Computed values

At the SevenNet-0 (machine-learned potential) level, tetragonal In3AgZr4 [P4/mmm] shows a bulk elastic modulus of 103 GPa. At the HSE level, trigonal Mo2Ta3CN4 [P3m1] shows a bulk elastic modulus of 375 GPa. At the rVV10 level, orthorhombic PdFe7 [Pmmm] shows a bulk elastic modulus of 162 GPa. At the PET-OMat-S (machine-learned potential) level, MoCo6Ti5 [Cmmm] shows a bulk elastic modulus of 162 GPa. According to GGA-PBEsol, orthorhombic MnPt3Fe4 [Pmmm] has a bulk elastic modulus of 178 GPa. At the Stillinger-Weber (force field) level, monoclinic Zn5S2SeTe2 [Cm] shows a bulk elastic modulus of 87 GPa. According to GGA-PBEsol, monoclinic Ti2WTaC4 [C2/m] has a bulk elastic modulus of 316 GPa. According to SevenNet-0 (machine-learned potential), trigonal IrRuCo8 [P3m1] has a bulk elastic modulus of 228 GPa. According to HSE12, cubic Rh7Ir [Fm-3m] has a bulk elastic modulus of 312 GPa. At the CHGNet 0.3.0 (machine-learned potential) level, CsCl-type CuPd shows a bulk elastic modulus of 158 GPa. According to PET-MAD-S 1.6 (machine-learned potential), wurtzite CdTe has a bulk elastic modulus of 38 GPa. Measurements on CdTe (zincblende, F-43m) find a bulk modulus of 42 GPa. According to MACE-MPA-0 (machine-learned potential), Ca2ScCu4Ge3 [P-4m2] has a bulk elastic modulus of 69 GPa.